DFT results

Mg on the Sb site (5-fold site) in a sheet of InSb$_2$S$_4$F (1 of 8 replaced) was studied in r²SCAN+D3(BJ)-ATM, where its computed widest gap near the Fermi level equals 1.538 eV and its computed gap between filled and empty levels equals 0.171 eV.
Ga substituting for Al (site 1 of 3) in Ca2Pt3CuAl4 [C222] (1 in 12) was studied in r²SCAN+rVV10, where its density of states within about 0.4 eV of the Fermi level equals 0.468 states/eV per atom.
Within PBEsol+D3(BJ), AgCu2Al [Pmmn] is found to have a density of states within about 0.2 eV of the Fermi level of 0.329 states/eV per atom.
Cl substituting for S in lautite (CuAsS) [Pnma] (1 in 8) was studied in r²SCAN-L, where its density of states within about 0.4 eV of the Fermi level equals 0.216 states/eV per atom.
Within rVV10, As on the Bi site (site 1 of 3) in Bi$_3$SbSe$_3$Te$_3$ [Cm] (1 of 12 replaced) is found to have a substitution energy of 0.66 eV.
Within r²SCANh, Bi on the Nb site (site 2 of 2) in Nb$_2$GeO$_6$ [Cc] (1 of 8 replaced) is found to have a computed widest gap near the Fermi level of 2.990 eV and a computed gap between filled and empty levels of 2.990 eV.
NbIr$_2$Cu [I4/mmm] was studied in DFT-PBEsol, where its volume equals 14.2 Å³ per atom.
Within DFT (r2SCAN), the (010) facet of FeTa$_2$O$_6$ (ferrous tantalate) [C2/m] (5.6 Å thick) is found to have a net moment of 0.44 μB per atom.
The (110) facet of Pt$_4$NiAg [P4/mmm] (7.8 Å thick) was studied in HSE03, where its net moment equals 0.34 μB per atom.
Within DFT (r2SCAN), Rb on the Na site in NaSeAsS [Cc] (1 of 8 replaced) is found to have a lattice constant a of 13.16 Å, a lattice constant b of 5.891 Å, a lattice constant c of 5.828 Å, a mean distance from the doped site to its 6 nearest neighbours of 3.246 Å and a change in volume per atom of 4.987 %.
Within PET-OMat-S (machine-learned potential), MnPd3Ga2 [P4/mmm] is found to have a shear modulus (Hill average) of 23.17 GPa, a Young's modulus (Hill average) of 65.72 GPa, an elastic constant C11 of 142.2 GPa, an elastic constant C12 of 137.1 GPa, an elastic constant C13 of 116.4 GPa and an elastic constant C33 of 178.2 GPa.
Within DFT (r2SCAN), a two-dimensional (2D) nanosheet of CdI2-type cobaltous bromide (2-layer stack) is found to have a largest spin moment on one atom of 2.606 μB.